| Crystal | Symmetry | Theory | Result |
|---|---|---|---|
| Ba5Zn5In intermetallic | #187 | DFT (r2SCAN) | interband contribution to ε_2 at 3 eV 12; interband contribution to ε_2 at 5 eV 3.9 |
| scandium rhodium germanide (ScRh3Ge2) | #194 | DFT (r2SCAN) | interband contribution to ε_2 at 0.5 eV 38; interband contribution to ε_2 at 0.75 eV 12; interband contribution to ε_2 at 1 eV 23; interband contribution to ε_2 at 1.25 eV 25; interband contribution to ε_2 at 1.5 eV 21; interband contribution to ε_2 at 2 eV 16 |
| CaCuSn2 intermetallic | #71 | DFT (r2SCAN) | interband contribution to ε_2 at 3 eV 14; interband contribution to ε_2 at 5 eV 5.7 |
| CaMg2In3 intermetallic | #194 | DFT (r2SCAN) | interband contribution to ε_2 at 3 eV 7.6; interband contribution to ε_2 at 5 eV 2.6 |
| erbium rhodium silicide (ErRh2Si2) | #139 | DFT (r2SCAN) | interband contribution to ε_2 at 0.5 eV 42; interband contribution to ε_2 at 0.75 eV 37; interband contribution to ε_2 at 1 eV 37; interband contribution to ε_2 at 1.25 eV 25; interband contribution to ε_2 at 1.5 eV 21; interband contribution to ε_2 at 2 eV 17 |
| CaFe2Al9 intermetallic | #191 | DFT (r2SCAN) | interband contribution to ε_2 at 0.5 eV 18; interband contribution to ε_2 at 0.75 eV 28; interband contribution to ε_2 at 1 eV 29; interband contribution to ε_2 at 1.25 eV 29; interband contribution to ε_2 at 1.5 eV 19; interband contribution to ε_2 at 2 eV 35 |
| Sr2Rh3CuZn4 intermetallic | #115 | DFT (r2SCAN) | interband contribution to ε_2 at 0.5 eV 68; interband contribution to ε_2 at 0.75 eV 52; interband contribution to ε_2 at 1 eV 29; interband contribution to ε_2 at 1.25 eV 28; interband contribution to ε_2 at 1.5 eV 23; interband contribution to ε_2 at 2 eV 17 |
| Mg14HfZn | P-6m2 | DFT (r2SCAN) | interband contribution to ε_2 at 3 eV 7.2; interband contribution to ε_2 at 5 eV 1.3 |
| bismuth indium sulfide (BiInS2) | #166 | r2SCAN+rVV10 | interband contribution to ε_2 at 0.5 eV 9.5; interband contribution to ε_2 at 0.75 eV 11; interband contribution to ε_2 at 1 eV 12; interband contribution to ε_2 at 1.25 eV 17; interband contribution to ε_2 at 1.5 eV 18; interband contribution to ε_2 at 2 eV 29 |
| Y2PtGa3 intermetallic | #69 | DFT (r2SCAN) | interband contribution to ε_2 at 3 eV 10; interband contribution to ε_2 at 5 eV 9.6 |
| MgPdGa | P-6m2 | DFT (r2SCAN) | interband contribution to ε_2 at 0.5 eV 26; interband contribution to ε_2 at 0.75 eV 50; interband contribution to ε_2 at 1 eV 29; interband contribution to ε_2 at 1.25 eV 18; interband contribution to ε_2 at 1.5 eV 19; interband contribution to ε_2 at 2 eV 20 |
| HfZr2Zn6 | P6/mmm | DFT (r2SCAN) | interband contribution to ε_2 at 0.5 eV 16; interband contribution to ε_2 at 0.75 eV 16; interband contribution to ε_2 at 1 eV 22; interband contribution to ε_2 at 1.25 eV 21; interband contribution to ε_2 at 1.5 eV 21; interband contribution to ε_2 at 2 eV 14 |